Task: estimate the HSE06 result for RbTlSe in R3m.
Answer: elastic constant C13 11.11 GPa, elastic constant C33 19.62 GPa, elastic constant C44 8.17 GPa, Poisson's ratio (Hill average) 0.298, longitudinal speed of sound in a polycrystal 2.010 km/s and transverse speed of sound in a polycrystal 1.077 km/s